Simulation summary

Calculations on Ta3Co8Be3 (Fm-3m) (no spin) with r²SCAN yield an average volume per atom of 11.1 Å^3/atom.
Calculations on BaLu2O4 (Cmcm) with r²SCAN yield an E_f of -3.52 eV/atom.